low-density amorphous InGaZnO4 (5.53 g/cm³), Zn atom (bonded to 4 O at 1.93 to 2.00 Å), defect-free, melt-quenched sample 1 / HSE06 on r2SCAN geometries (remark: such values missed their lab check; a learned potential made the glass) / ⁶⁷Zn NQCC (C_Q): -16.4 MHz